DFT results

DFT-r2SCAN run on La₂RuRh₃Ge₄ [P4̄m2] finished: mean imaginary dielectric constant ε₂ due to interband transitions at wavelengths of 800 to 2500 nm = 22
r²SCAN+rVV10 run on KAuPSe2S [C2/m] finished: computed minimum direct band gap with spin-orbit coupling = 1.42 eV
r²SCAN+rVV10 shifted to the HSE06 gap run on Pb₂Bi₂Te₄S [P3̄m1] finished: refractive index n (λ → ∞) = 4.56, high-frequency dielectric constant = 20.8, refractive index at a wavelength of 589 nm = 6.88, birefringence in the long-wavelength limit = 0.139, birefringence (λ = 589 nm) = 0.497, lowest photon energy with direct absorption coefficient α_dir ≥ 1 μm⁻¹ = 1.34 eV
r²SCAN+U+rVV10 run on Cu₂AuF₈ [C2/m] finished: magnitude of the Cu spin magnetic moment with spin-orbit coupling = 0.57 μ_B, net spin magnetisation including spin-orbit coupling = 1.05 μB per formula unit
r²SCAN + spin-orbit coupling run on P₂Se₂O₉ [Cc] finished: energy separation of the spin-split valence bands = 0.00 meV, energy separation of the spin-split conduction bands = 4 meV, spin-splitting strength α in the conduction band = 0.07 eV Å
r²SCAN+rVV10 run on K₂MnPo₂ [Ibam] finished: magnetic moment = 0.00 μB/atom
r²SCAN+rVV10 run on Mn₂PaSe₆ [C2/m] finished: magnetic moment at the Mn site = 3.62 μ_B, magnetic moment at the Pa site = 0.19 μ_B
DFT-r2SCAN run on VNi12Ge3 [P4/mmm] (remark: metallic, and in good metals electrons carry most of the heat) finished: Pugh ratio (K/G) = 2.16, vl = 6.22 km/s, transverse sound velocity = 3.33 km/s, average elastic wave velocity vm = 3.72 km/s, θ_Debye = 498 K, amorphous limit of the lattice thermal conductivity = 1.5 W m-1 K-1
DFT-r2SCAN run on Ti₅Pd₆Zn [Immm] finished: largest local spin moment inside an integration sphere = 0.80 μ_B
DFT-r2SCAN run on Zr₅ZnBi₃ [P6₃/mcm] finished: reflectance at 450 nm = 45 %, reflectance at 550 nm = 49 %, reflectance at 633 nm = 54 %, reflectance at 650 nm = 55 %
DFT-r2SCAN run on CaTiF6 [Fm-3m] finished: electron DOS mass mde = 24 m_e, effective conduction band density of states (300 K) = 3e+21 cm⁻³, energy offset of the second conduction band from the first = 0.00 eV, effective hole mass = 5.9 m_e, valence-band density-of-states effective mass = 22 m_e, hole effective density of states (Nv) at room temperature = 2.6e+21 cm⁻³
DFT-r2SCAN run on CaNi2Cu [R-3m] finished: volume-specific absorption cross-section σ_abs/V of a small sphere in H₂O (400–700 nm) = 19 μm²/μm³, volume-specific absorption cross-section σ_abs/V of a small sphere in H₂O (700–1350 nm) = 4.8 μm²/μm³